Computed values

r2SCANh run on rhombohedral LaSc15W16N48 (R3) finished: magnetic moment = 0.00 μ_B/atom
r²SCAN run on hexagonal Zr2SbP (P63/mmc), (10-10) facet (remark: on (10−10), N next to Zr, H to Sb and Zr) finished: E_a(NH3* dissociation, r2SCAN) = 1.49 eV, r²SCAN barrier height E_b for dissociative chemisorption of gaseous NH3 = 0.32 eV, adsorption energy ΔE_ads of NH3 dissociated into neighboring fragments, calculated with r2SCAN = -0.01 eV, r²SCAN transition state energy for dissociative chemisorption of NH3 = 0.319 eV
the study of adsorption in HSE06 (starting from r2SCAN's structures) run on monoclinic Hf4Zr3N8 (C2/m), (20-1) facet finished: adsorption energy E_ads of CO calculated with the HSE06 hybrid functional = -0.919 eV
G0W0 with spin-orbit coupling run on trigonal SrCa5O6 (P-3m1) finished: computed electronic band gap = 6.09 eV
r2SCAN+U+rVV10 run on monoclinic Mg3FeO4 (C2/m) finished: heat of formation = -2.64 eV atom⁻¹
G0W0 from r2SCAN (with r2SCAN's spin-orbit coupling added) run on Rb2HgSe2 (Ibam) finished: smallest direct bandgap in single-shot GW (G₀W₀) with spin–orbit effects = 2.71 eV, computed G₀W₀+SOC gap difference E_g(direct) − E_g(fundamental) = 0.00 eV
r2SCAN+rVV10 run on CoGa4 (R-3m) finished: density = 6.88 g/cm3, energy relative to competing phases = 86 meV per atom, cohesive energy = 3.49 eV atom⁻¹, DOS at E_F = 0.33 per eV per atom
r²SCAN run on HfWTc2 (Fm-3m), (331) surface finished: specific surface energy = 3.16 J/m^2